Relaxed structures from a DFT study of an ordered monolayer of the alkyne C10H18 (Si-H* + R-C≡CH → Si-CH=CHR*, R = octyl) on Si(110), with one H on each top Si atom

They can include metastable forms, forms that only their symmetry keeps from distorting, and reference structures, such as a clean host or a free molecule. Many lattices were held, and may come from another functional. Learned potentials proposed many of the starting structures, and made any amorphous part.

A slab (20 C, 44 H and 20 Si atoms), relaxed in rev-vdW-DF2 with the first 8 atoms held:
84
Lattice="7.6873 0 0 0 5.4358 0 0 0 42" pbc="T T F"
H 0 0.874 1
H 3.844 0.874 1
H 1.922 3.203 1
H 5.766 3.203 1
Si 0 0 2.214
Si 3.844 0 2.214
Si 1.922 4.077 2.214
Si 5.766 4.077 2.214
Si 3.844 1.355 4.147
Si 7.685 1.356 4.138
Si 1.924 2.721 4.138
Si 5.762 2.721 4.145
Si 3.851 0.013 6.091
Si 1.932 4.081 6.063
Si 5.755 4.069 6.08
Si 7.679 5.425 6.057
Si 3.852 1.346 8.049
Si 7.672 1.372 7.956
Si 1.918 2.693 7.963
Si 5.761 2.743 8.035
Si 0.03 0.044 9.874
Si 1.891 4.059 9.856
Si 5.818 4.106 9.978
Si 3.82 5.383 9.968
H 0.116 0.928 11.093
H 1.819 3.224 11.11
C 3.545 0.838 11.607
H 3.34 1.916 11.617
H 5.59 2.083 11.591
C 6.013 3.096 11.55
C 6.633 3.545 12.656
H 7.074 4.555 12.668
C 3.487 0.177 12.776
H 3.673 4.527 12.794
H 6.453 1.73 13.784
H 2.942 1.866 13.975
C 6.713 2.792 13.952
C 3.186 0.794 14.107
H 1.113 0.168 14.29
H 0.059 2.822 14.353
H 4.728 3.369 14.565
H 4.097 0.748 14.739
C 2.054 0.087 14.867
H 2.285 4.44 14.934
C 5.75 3.399 14.987
H 5.99 4.471 15.126
H 5.589 1.61 16.196
H 1.588 1.725 16.204
C 1.864 0.653 16.274
C 5.747 2.697 16.343
H 7.523 5.399 16.602
H 2.836 0.623 16.805
H 6.738 2.8 16.825
H 3.679 3.167 16.756
C 0.819 5.352 17.109
H 1.089 4.278 17.163
C 4.658 3.243 17.268
H 4.83 4.326 17.434
C 0.691 0.476 18.526
H 0.417 1.549 18.471
H 4.389 1.451 18.45
C 4.572 2.532 18.617
H 6.364 5.217 18.908
H 1.682 0.438 19.019
H 2.5 3.033 18.996
H 5.548 2.6 19.135
H 7.631 4.102 19.445
C 7.358 5.176 19.393
C 3.475 3.097 19.519
H 3.66 4.178 19.683
H 3.147 1.32 20.703
C 7.252 0.304 20.81
H 6.966 1.372 20.753
C 3.368 2.392 20.871
H 5.236 5.029 21.245
H 0.563 0.281 21.286
H 1.31 2.979 21.29
H 4.351 2.424 21.378
C 6.248 4.986 21.681
C 2.3 3.005 21.775
H 6.526 3.922 21.774
H 2.533 4.06 21.999
H 2.217 2.47 22.734
H 6.193 5.407 22.697

A slab (20 C, 44 H and 20 Si atoms), relaxed in rev-vdW-DF2 with the first 8 atoms held:
84
Lattice="-3.8437 5.4358 0 -3.8437 -5.4358 0 0 0 42" pbc="T T F"
H -3.844 -4.562 1
H -5.766 -2.233 1
H -1.922 -2.233 1
H -3.844 0.874 1
Si -5.766 -1.359 2.214
Si -1.922 -1.359 2.214
Si -3.844 0 2.214
Si 0 0 2.214
Si -3.845 -4.08 4.141
Si -1.923 -2.718 4.135
Si -3.844 1.357 4.141
Si -1.922 2.719 4.137
Si -5.767 -1.359 6.062
Si -1.925 -1.36 6.059
Si -3.846 0.003 6.072
Si -0.003 0 6.071
Si -3.847 -4.079 8.003
Si -1.927 -2.722 7.979
Si -3.845 1.36 8.003
Si -1.923 2.718 7.986
Si -5.775 -1.327 9.88
Si -1.939 -1.335 9.873
Si -3.864 0.015 9.938
Si -0.025 0.005 9.936
H -5.735 -2.169 11.128
H -1.919 -2.188 11.113
C -3.902 -4.445 11.531
C -3.882 1.044 11.506
H -3.213 1.915 11.532
H -3.241 -3.571 11.606
H -1.466 -0.2 12.582
H -5.303 -0.053 12.642
C -0.793 0.671 12.609
C -4.619 0.808 12.605
H -3.859 2.49 13.684
H -3.883 -3.185 13.839
C -4.579 1.664 13.837
C -4.594 -4.028 13.914
H -5.568 2.142 13.991
H -1.741 1.856 14.126
H -7.131 -0.066 14.82
H -3.299 0.285 14.912
C -0.362 0.491 15.086
C -4.213 0.877 15.105
H -1.147 -0.277 15.231
H -5.008 0.139 15.324
H -3.169 2.486 16.104
H -3.158 -3.448 16.231
C -3.986 1.77 16.324
C -3.977 -4.177 16.387
H -4.883 2.393 16.507
H -4.874 -3.575 16.625
H -6.618 -0.283 17.318
H -2.773 0.329 17.384
C -3.636 -5.073 17.578
C -3.643 0.981 17.587
H -0.635 -0.329 17.772
H -4.48 0.299 17.831
H -2.484 2.528 18.558
H -6.302 1.819 18.657
C -3.318 -4.286 18.849
C -3.335 1.861 18.798
H -4.193 2.534 18.996
H -4.168 -3.619 19.091
H -6.009 -0.41 19.81
H -2.167 0.379 19.86
C -6.852 0.265 20.056
C -3.018 1.06 20.061
H -3.875 0.403 20.303
H -3.871 5.036 20.256
H -5.656 -2.867 21.025
H -5.649 1.709 21.124
C -6.518 1.055 21.322
C -2.688 1.937 21.268
H -3.522 2.641 21.445
H -3.513 -3.702 21.559
H -5.382 -0.521 22.317
H -1.595 0.415 22.386
C -6.227 0.157 22.524
C -2.414 1.136 22.539
H -7.099 -0.474 22.767
H -3.304 0.563 22.844
H -5.978 0.743 23.421
H -2.133 1.79 23.379

A slab (20 C, 44 H and 20 Si atoms), relaxed in rev-vdW-DF2 with the first 8 atoms held:
84
Lattice="7.6873 0 0 0 5.4358 0 0 0 42" pbc="T T F"
H 0 0.874 1
H 3.844 0.874 1
H 1.922 3.203 1
H 5.766 3.203 1
Si 0 0 2.214
Si 3.844 0 2.214
Si 1.922 4.077 2.214
Si 5.766 4.077 2.214
Si 0 1.356 4.139
Si 3.843 1.354 4.148
Si 1.925 2.723 4.138
Si 5.762 2.717 4.143
Si 3.853 0.014 6.093
Si 1.932 4.08 6.064
Si 5.756 4.069 6.075
Si 7.678 5.425 6.058
Si 3.861 1.353 8.049
Si 7.665 1.367 7.962
Si 1.915 2.682 7.956
Si 5.763 2.753 8.034
Si 1.911 4.063 9.834
Si 0.037 0.034 9.881
Si 5.824 4.101 9.99
Si 3.842 5.382 9.961
H 0.119 0.913 11.101
H 1.867 3.258 11.106
H 2.655 1.575 11.538
C 5.979 3.041 11.53
C 3.375 0.746 11.596
H 5.42 2.095 11.562
C 6.727 3.344 12.607
H 7.296 4.286 12.643
C 3.597 0.215 12.811
H 4.294 4.809 12.924
H 6.554 1.429 13.543
H 1.988 1.246 13.758
C 6.806 2.469 13.827
C 2.873 0.652 14.053
H 0.151 2.458 14.224
H 2.014 4.107 14.31
H 4.836 3.025 14.493
H 3.509 1.327 14.657
C 5.841 2.917 14.939
C 2.452 4.907 14.94
H 6.126 3.923 15.306
H 3.354 4.471 15.407
H 0.485 0.119 15.553
H 5.58 0.914 15.695
C 1.453 5.303 16.027
C 5.771 1.928 16.103
H 1.799 0.795 16.525
H 6.753 1.868 16.609
H 3.717 2.386 16.6
H 0.988 3.262 16.589
C 4.683 2.262 17.125
C 1.243 4.219 17.085
H 4.901 3.241 17.593
H 2.198 4.041 17.615
H 6.877 4.683 17.572
H 4.322 0.219 17.724
C 0.156 4.571 18.1
C 4.525 1.196 18.21
H 0.377 0.13 18.537
H 5.482 1.072 18.75
H 2.455 1.633 18.664
H 7.51 2.547 18.794
C 3.409 1.498 19.21
C 0.003 3.551 19.228
H 5.611 3.969 19.629
H 3.613 2.467 19.708
H 0.955 3.473 19.787
H 3.034 4.882 19.772
C 6.557 3.895 20.195
C 3.231 0.413 20.274
H 6.737 4.901 20.617
H 1.139 0.831 20.735
H 4.179 0.283 20.826
H 6.201 1.875 20.941
C 2.103 0.72 21.258
C 6.395 2.888 21.332
H 2.296 1.663 21.797
H 7.305 2.836 21.951
H 5.554 3.156 21.992
H 1.988 5.358 22.008

A slab (20 C, 48 H and 30 Si atoms), relaxed in rev-vdW-DF2 with the first 12 atoms held:
98
Lattice="11.531 0 0 0 5.4358 0 0 0 42" pbc="T T F"
H 0 0.874 1
H 3.844 0.874 1
H 7.687 0.874 1
H 1.922 3.203 1
H 5.766 3.203 1
H 9.609 3.203 1
Si 0 0 2.214
Si 3.844 0 2.214
Si 7.687 0 2.214
Si 1.922 4.077 2.214
Si 5.766 4.077 2.214
Si 9.609 4.077 2.214
Si 3.847 1.36 4.133
Si 7.689 1.355 4.142
Si 11.527 1.357 4.14
Si 1.92 2.717 4.136
Si 5.771 2.723 4.145
Si 9.607 2.724 4.146
Si 3.847 5.431 6.049
Si 7.691 0.011 6.079
Si 11.527 0.002 6.068
Si 1.919 4.079 6.056
Si 5.772 4.076 6.081
Si 9.608 4.074 6.083
Si 0.001 1.357 7.997
Si 3.843 1.355 7.963
Si 7.691 1.373 8.009
Si 1.923 2.712 7.972
Si 5.758 2.722 8.018
Si 9.619 2.734 8.03
Si 3.827 0 9.877
Si 1.931 4.057 9.897
Si 0.032 5.434 9.921
Si 7.68 5.389 9.888
Si 5.735 4.079 9.954
Si 9.636 4.095 9.972
H 0.108 0.871 11.147
H 3.787 0.909 11.074
H 1.946 3.163 11.113
H 7.644 0.77 11.152
C 9.621 3.052 11.524
H 8.825 2.301 11.599
C 5.717 3.106 11.555
H 6.441 2.286 11.664
C 10.518 3.119 12.524
H 11.335 3.855 12.474
H 4.135 4.132 12.528
C 4.889 3.332 12.59
H 9.376 0.56 12.981
H 3.42 1.082 13.126
H 11.512 1.67 13.713
C 10.548 2.224 13.73
H 5.74 1.829 13.847
H 8.433 1.781 13.847
C 4.875 2.519 13.849
C 9.395 1.231 13.859
C 3.583 1.702 14.026
H 2.713 2.385 14.09
H 8.259 4.177 14.441
H 2.306 4.695 14.545
H 10.606 2.853 14.641
H 4.996 3.183 14.727
C 9.481 0.392 15.133
H 10.43 5.255 15.127
H 4.553 0.177 15.203
C 3.642 0.807 15.262
C 8.31 4.86 15.311
H 7.36 5.432 15.302
C 2.424 5.338 15.441
H 1.506 0.518 15.494
H 9.536 1.062 16.013
H 7.169 2.391 15.97
H 1.235 2.863 16.015
H 3.769 1.434 16.165
H 9.349 3.478 16.612
H 3.456 3.864 16.64
C 8.402 4.052 16.607
C 2.525 4.463 16.691
C 7.234 3.091 16.825
H 6.284 3.662 16.822
C 1.336 3.526 16.896
H 0.401 4.119 16.94
H 6.067 0.63 17.495
H 0.145 1.059 17.489
H 8.466 4.748 17.467
H 2.634 5.114 17.581
H 8.28 1.717 18.122
H 2.389 2.09 18.118
C 7.335 2.292 18.124
C 1.45 2.674 18.161
C 6.157 1.341 18.334
C 0.264 1.729 18.356
H 5.206 1.898 18.396
H 10.854 2.293 18.469
H 7.406 2.992 18.977
H 1.546 3.339 19.038
H 6.263 0.756 19.26
H 0.387 1.1 19.252

A slab (20 C, 48 H and 30 Si atoms), relaxed in rev-vdW-DF2 with the first 12 atoms held:
98
Lattice="-7.6873 5.4358 0 -3.8437 -5.4358 0 0 0 42" pbc="T T F"
H -3.844 -4.562 1
H -5.766 -2.233 1
H -1.922 -2.233 1
H -7.687 0.874 1
H -3.844 0.874 1
H -5.766 3.203 1
Si -5.766 -1.359 2.214
Si -1.922 -1.359 2.214
Si -7.687 0 2.214
Si -3.844 0 2.214
Si 0 0 2.214
Si -5.766 4.077 2.214
Si -3.845 -4.081 4.138
Si -5.765 -2.715 4.144
Si -1.923 -2.718 4.136
Si -7.686 1.358 4.138
Si -3.845 1.359 4.137
Si -5.766 2.724 4.145
Si -9.606 -1.357 6.078
Si -5.765 -1.36 6.075
Si -1.926 -1.363 6.061
Si -7.683 0.003 6.064
Si -3.844 0.004 6.064
Si -0.003 -0.002 6.065
Si -3.856 -4.083 7.991
Si -5.768 -2.703 8.018
Si -7.673 1.361 7.986
Si -3.842 1.37 7.986
Si -9.609 2.698 7.975
Si -5.762 2.733 8.019
Si -1.926 -1.385 9.891
Si -7.696 0.005 9.904
Si -3.841 -0.035 9.868
Si -7.7 5.411 9.9
Si -9.612 -1.341 9.954
Si -5.769 -1.35 9.961
H -3.881 -4.587 11.123
H -1.944 -2.275 11.109
H -3.812 0.8 11.118
H -7.72 0.871 11.136
C -5.681 -2.389 11.519
C -5.662 3.124 11.547
H -6.345 -3.262 11.584
H -4.714 2.599 11.716
H -7.579 3.53 12.349
C -4.836 -2.195 12.548
H -4.131 -1.35 12.531
C -6.614 3.022 12.491
H -2.962 -4.158 13.061
H -4.847 0.957 13.138
H -5.442 -3.942 13.617
C -4.736 -3.1 13.74
H -7.277 1.395 13.679
C -6.51 2.197 13.742
C -3.317 -3.646 13.975
C -5.142 1.573 14.007
H -2.619 -2.802 14.146
H -4.382 2.375 14.087
H -9.204 -0.302 14.545
H -6.821 2.814 14.61
H -5.054 -2.553 14.652
H -3.336 -0.407 14.68
H -0.123 -0.013 14.971
H -5.812 -0.143 15.138
C -3.264 -4.613 15.157
C -5.104 0.699 15.26
C -9.558 0.256 15.435
C -3.707 0.154 15.561
H -8.845 1.091 15.577
H -3.006 1.001 15.692
H -3.638 -4.1 16.065
H -7.768 -1.792 16.084
H -5.466 1.279 16.132
H -1.87 -1.821 16.191
H -6.394 3.951 16.529
H -4.353 -1.592 16.661
C -9.517 -0.655 16.664
C -3.651 -0.747 16.794
C -8.133 -1.229 16.966
C -2.254 -1.296 17.089
H -7.415 -0.4 17.115
H -1.557 -0.454 17.268
H -9.875 -0.088 17.546
H -6.328 -3.273 17.634
H -4.017 -0.185 17.676
H -8.114 2.091 17.665
H -4.982 2.464 18.045
H -2.921 -3.083 18.104
C -8.109 -2.142 18.194
C -2.213 -2.252 18.282
C -6.72 -2.706 18.495
C -8.504 2.622 18.551
H -6.003 -1.897 18.711
H -7.791 3.428 18.792
H -8.478 -1.577 19.071
H -2.583 -1.727 19.182
H -6.734 -3.384 19.363
H -8.505 1.911 19.392

A slab (20 C, 48 H and 30 Si atoms), relaxed in rev-vdW-DF2 with the first 12 atoms held:
98
Lattice="11.531 0 0 0 5.4358 0 0 0 42" pbc="T T F"
H 0 0.874 1
H 3.844 0.874 1
H 7.687 0.874 1
H 1.922 3.203 1
H 5.766 3.203 1
H 9.609 3.203 1
Si 0 0 2.214
Si 3.844 0 2.214
Si 7.687 0 2.214
Si 1.922 4.077 2.214
Si 5.766 4.077 2.214
Si 9.609 4.077 2.214
Si 0 1.357 4.137
Si 3.844 1.357 4.144
Si 7.688 1.355 4.14
Si 1.921 2.721 4.14
Si 5.766 2.719 4.137
Si 9.61 2.72 4.144
Si 7.691 0.001 6.069
Si 11.528 0.006 6.066
Si 1.921 4.076 6.069
Si 5.765 4.072 6.065
Si 9.61 4.077 6.074
Si 3.843 5.432 6.071
Si 3.843 1.325 8.018
Si 7.702 1.371 7.988
Si 11.524 1.377 7.984
Si 1.933 2.705 7.988
Si 5.762 2.695 7.979
Si 9.61 2.757 8.03
Si 7.658 0.019 9.907
Si 1.901 4.053 9.91
Si 5.766 4.072 9.876
Si 0.01 5.433 9.883
Si 9.591 4.125 9.979
Si 3.829 5.391 9.959
H 0.101 0.864 11.111
H 7.571 0.889 11.133
H 1.833 3.186 11.14
H 5.822 3.225 11.12
C 3.939 0.954 11.537
C 9.625 3.07 11.522
H 10.461 2.364 11.608
H 4.845 1.564 11.669
H 2.113 0.375 12.446
H 7.843 3.767 12.425
C 3.035 0.971 12.53
C 8.693 3.072 12.492
H 9.843 0.513 12.905
H 7.698 1.596 13.642
C 8.659 2.155 13.68
H 4.079 2.391 13.745
C 9.812 1.161 13.801
C 3.185 1.742 13.806
H 10.776 1.708 13.818
H 2.308 2.41 13.933
H 4.635 4.819 14.122
H 10.919 4.07 14.361
H 8.584 2.765 14.602
C 3.289 0.818 15.032
H 8.751 5.16 15.02
H 2.407 0.148 15.052
C 9.703 0.291 15.052
H 5.446 0.63 15.079
C 4.558 5.403 15.06
C 10.867 4.752 15.232
H 0.286 5.32 15.233
H 5.961 3.022 15.381
H 9.638 0.94 15.946
H 0.443 2.253 15.928
H 3.233 1.428 15.95
H 3.713 3.789 16.221
C 5.866 3.603 16.32
C 4.599 4.454 16.258
H 6.751 4.268 16.356
H 9.805 3.381 16.522
C 10.758 3.945 16.526
H 7.267 1.237 16.613
C 0.379 2.97 16.77
H 1.338 3.524 16.773
H 4.5 5.035 17.195
H 10.689 4.644 17.383
H 5.023 1.978 17.479
C 5.905 2.647 17.513
H 1.449 0.467 17.559
C 7.179 1.803 17.558
H 8.055 2.478 17.591
H 10.801 1.658 18.08
C 0.233 2.203 18.086
C 1.375 1.224 18.357
H 2.344 1.749 18.406
H 5.813 3.225 18.452
H 6.37 0.156 18.737
H 8.148 0.222 18.719
C 7.235 0.839 18.742
H 0.165 2.93 18.916
H 1.234 0.693 19.311
H 7.221 1.385 19.699
